Calculated properties

| crystal | case | theory | remark | result |
|---|---|---|---|---|
| amorphous In-Zn oxide (In:Zn = 1:3) | Zn atom (neighbours O at 1.95, 1.95 and 2.00 Å; H at 1.58 Å; nearest metal Zn at 2.83 Å; 1.58 Å from the defect) at an O vacancy holding two H (charge 0; as two H on metals; the missing O was bonded to 1 In and 3 Zn; nearest metals Zn at 1.9 Å, Zn at 2.1 Å, Zn at 2.2 Å, In at 2.3 Å and Zn at 3.0 Å) | r2SCAN | such values missed their lab check; a learned potential made the glass; the sign means little, as η is near 1 | ⁶⁷Zn NQCC (C_Q) 18.5 MHz; quadrupolar asymmetry 0.94 |
| amorphous InGaZnO4 with a low mass density of 4.75 g cm⁻³ | Zn atom (bonded to 3 O; 3.86 Å from the defect) at an O vacancy (charge 0; the missing O was bonded to 1 In, 1 Ga and 1 Zn; nearest metals In at 1.5 Å, Zn at 1.7 Å, Ga at 2.7 Å, Zn at 2.9 Å and Zn at 3.5 Å) | r2SCAN | such values missed their lab check; a learned potential made the glass; includes a lasting rearrangement of the glass | ⁶⁷Zn NQCC (C_Q) 57.8 MHz; quadrupolar asymmetry 0.07 |
| In-Ga-Zn oxide (amorphous, 1:3:6 metal atomic ratio) | Zn atom (bonded to 4 O; 3.80 Å from the defect) at interstitial H (charge +1; as a hydroxyl; nearest metals Zn at 2.2 Å, Zn at 2.4 Å, Zn at 2.4 Å, Ga at 2.6 Å and Zn at 2.8 Å) | LAK on r2SCAN geometries | such values missed their lab check; a learned potential made the glass; includes a lasting rearrangement of the glass; the sign means little, as η is near 1 | ⁶⁷Zn NQCC (C_Q) 14.6 MHz |
| In-Ga-Zn oxide (amorphous, 1:1:4 metal atomic ratio) | Zn atom (bonded to 4 O; 2.87 Å from the defect) at interstitial H (charge -1; as H on metal; nearest metals Zn at 1.6 Å, Zn at 1.7 Å, Zn at 2.9 Å, Ga at 3.2 Å and In at 3.5 Å) | r2SCAN | such values missed their lab check; a learned potential made the glass; usually not the lowest form at this charge; includes a lasting rearrangement of the glass | ⁶⁷Zn NQCC (C_Q) -34.5 MHz; quadrupolar asymmetry 0.49 |
| amorphous In-Ga-Zn oxide (In:Ga:Zn = 2:1:2) | Zn atom (bonded to 4 O; 3.73 Å from the defect) at interstitial H (charge -1; as a hydroxyl; nearest metals Zn at 2.5 Å, In at 2.7 Å, Ga at 2.7 Å, Ga at 2.9 Å and Ga at 3.0 Å) | LAK on r2SCAN geometries | such values missed their lab check; a learned potential made the glass; it may ionize in a larger cell; metals trap two of the electrons, and in HSE06 such forms are almost never as stable as charge +1; includes a lasting rearrangement of the glass; the sign means little, as η is near 1 | ⁶⁷Zn NQCC (C_Q) 18.6 MHz |
| amorphous In-Zn oxide (In:Zn = 1:5) | Zn atom (bonded to 4 O; 2.51 Å from the defect) at an O vacancy holding two H (charge 0; as two H on metals; the missing O was bonded to 3 In; nearest metals In at 2.0 Å, In at 2.3 Å, In at 2.8 Å, Zn at 3.5 Å and Zn at 3.6 Å) | HSE06 on r2SCAN geometries | such values missed their lab check; a learned potential made the glass | ⁶⁷Zn NQCC (C_Q) 15.9 MHz |
| amorphous In-Ga-Zn oxide (In:Ga:Zn = 3:1:2) | Zn atom (neighbours O at 1.87, 1.92, 2.00 and 2.02 Å; nearest metal Zn at 2.86 Å; 2.52 Å from the defect) at interstitial H (charge +1; as a hydroxyl; nearest metals Zn at 2.5 Å, In at 2.5 Å, Zn at 2.7 Å, In at 2.8 Å and Ga at 3.5 Å) | LAK on r2SCAN geometries | such values missed their lab check; a learned potential made the glass; includes a lasting rearrangement of the glass | ⁶⁷Zn NQCC (C_Q) -25.4 MHz; quadrupolar asymmetry 0.65 |
| amorphous In-Ga-Zn oxide (In:Ga:Zn = 5:1:3) | Zn atom (bonded to 4 O; 2.95 Å from the defect) at an O vacancy (charge 0; the missing O was bonded to 1 Ga and 2 Zn; nearest metals Ga at 1.6 Å, Zn at 1.7 Å, Zn at 1.7 Å, Zn at 3.0 Å and Zn at 3.2 Å) | LAK on r2SCAN geometries | such values missed their lab check; a learned potential made the glass | ⁶⁷Zn NQCC (C_Q) 24.5 MHz |